Calculated properties

Task: estimate the r2SCAN meta-GGA result for the Ta_Mo defect (next to 6 Mo and 2 W) in WMo4 [C2/m] (6.25% Ta doping).
Answer: DOS within ~0.4 eV of EF 0.500 states/eV per atom

Task: estimate the MACE-MPA-0 (machine-learned potential) result for Pt2Si3 [P63/mmc].
Answer: V/N 16.0 A^3/atom

Task: estimate the DFT (PBE) result for the (10-10) facet of hexagonal nickel(II) selenide (12.5 Å thick layer).
Answer: DOS within ~0.2 eV of EF 0.632 states/eV per atom

Q: What does DFT (PBEsol) give for zirconium orthogermanate (ZrGeO4) [I41/a] (remark: doubtful)?
A: The enthalpy of formation is -2.65 eV atom⁻¹.

Task: estimate the HSE06@PBE result for rock-salt lead(II) selenide.
Answer: computed minimum direct band gap 0.428 eV
Experimentally, PbSe (Fm-3m) has a smallest direct gap of 0.29 eV (rocksalt, 300 K).

Task: estimate the PET-OMat-S (machine-learned potential) result for the (100) facet of RuNiSi4 [C2/m] (12.4 Å thick layer).
Answer: surface energy per unit area 1.23 J m-2

Q: What does WC give for a (111) thin film of PdCd3 (approximately 7 Å thick)?
A: The workfunction is 4.41 eV.

Q: What does DFT-LDA give for the (0001) facet of MgAl2 [P-3m1] (21.5 Å thick layer)?
A: The workfunction is 3.98 eV.